Cr8Ru5(10-11) surface [R-3m, no. 166], 11.8-Å-thick slab by PBEsol => near-Fermi-level density of states (DOS, window half-width ≈ 0.2 eV) 1.180 states/eV per atom
Bi3GaS3Se3 [Pm] by HSE06 => calculated band gap 1.34 eV
LiZrRhPb [F-43m, no. 216], neutral vacancy on the Zr sublattice, 32 atoms per supercell by r2SCAN => average outward relaxation of the first-neighbor shell around the defect -0.487 angstrom, maximum atomic displacement in the host lattice 1.054 angstrom
NiCu2Al2(0 1 0) surface [Cm, no. 8], 5.3-Å-thick slab by HISS => work function Φ 4.42 eV
BaPbCl4 [P4/mmm, no. 123] by optB88-vdW => hole conductivity effective mass (directional harmonic mean) 1.587 mₑ, polycrystalline shear modulus in the Voigt-Reuss-Hill approximation 10.82 GPa, VRH-averaged elastic modulus E 29.73 GPa, elastic tensor component C11 54.88 GPa, elastic tensor component C12 36.88 GPa
L12 PdCu3(3 1 1) surface [Pm-3m, no. 221], 6.6-Å-thick slab by r2SCAN => surface formation energy 1.83 J/m^2
MoMnIr2 [P4/mmm, no. 123], neutral vacancy on the Mo sublattice, 32 atoms per supercell by PBEsol (remark: doubtful) => average outward relaxation of the first-neighbor shell around the defect -0.008 angstrom, maximum atomic displacement in the host lattice 0.031 angstrom
Ti7Nb3 [C2/m], (110) surface, 13.0 Å film by r2SCAN (remark: doubtful: it includes the strain energy of another functional's geometry) => surface formation energy 2.08 J/m^2
ZrTaCSn [P-3m1] by HSE06 => near-Fermi-level density of states (DOS, window half-width ≈ 0.4 eV) 0.322 states/eV per atom
La6RhZn2 [P-62m], neutral Zn vacancy, 27-atom cell, from the pure elements by MACE-MPA-0 (machine-learned potential) => defect formation energy 1.12 eV
Sr2PtIn6(10-10) surface [P-3m1, no. 164], 5.7-Å-thick slab by PET-OMat-S (machine-learned potential) => surface formation energy 0.42 J/m^2
CaCuSn(10-10) surface [P-62m, no. 189], 6.4-Å-thick slab by r2SCAN => near-Fermi-level density of states (DOS, window half-width ≈ 0.2 eV) 0.605 states/eV per atom
BaAu3Si [P4/nmm, no. 129] by SOGGA => volume 21.6 A^3/atom
Mn3Fe5(11-20) surface [R-3m, no. 166], 6.1-Å-thick slab by r2SCAN (remark: doubtful) => calculated band gap 0.00 eV
MgZrPd2, thin film exposing the (110) face, ~9 Å thick, outermost Mg replaced by Sn by HSE06 => work function Φ 4.14 eV
VPd2Au2 [I4/mmm, no. 139] by r2SCAN+SOC => heat of formation -0.16 eV per atom
Fe3Co3Ni [I4mm], (110) surface, 5.2 Å film by r2SCAN+rVV10 (remark: doubtful: it includes the strain energy of another functional's geometry) => surface formation energy 2.82 J/m^2
Cr2MnPd9 [P4/mmm, no. 123], Cu substitutional on Pd (site 3 of 4), site fraction 1/36 by EV93 (remark: doubtful) => net spin magnetic moment per cell 41.4 Bohr magnetons
Zr4AsSe5 [C2/m, no. 12] by HSE06 => calculated band gap 0.00 eV
Ru2NiCuAl2 [P4mm, no. 99], neutral Ni on the Al site (8-fold site), 24 atoms per supercell by HSE06 => near-Fermi-level density of states (DOS, window half-width ≈ 0.4 eV) 0.547 states/eV per atom
Cu2Al3 [P-3m1], Sc substituting for Cu, 1 in 18 by AM05 (remark: doubtful: it includes the strain energy of another functional's geometry) => ΔE_sub 1.82 eV
SrCuP(11-20) surface [P-6m2, no. 187], 18.2-Å-thick slab by HSE06 (remark: doubtful) => calculated band gap 0.25 eV
K2IrF6 [P-3m1, no. 164], neutral H interstitial defect, 27-site supercell, all Δμ = 0 relative to the elemental phases by PBEsol => defect formation energy -0.43 eV
Y3ScIr4 [P4/mmm], (110) surface, 9.3 Å film by PBEsol => work function Φ 3.80 eV